{"compound": "ZnHgCdSe3", "space_group": "No. 156", "method": "PBE+D3(BJ)", "G_VRH [GPa]": 13.77, "modulus of elasticity (Hill average) [GPa]": 38.01, "C11 [GPa]": 72.11, "C12 [GPa]": 40.64, "C13 [GPa]": 40.16, "C33 [GPa]": 89.75}
{"compound": "SnZn4SiO8", "space_group": "No. 216", "method": "rigid-ion Morse (force field)", "volume [Å3/atom]": 10.5}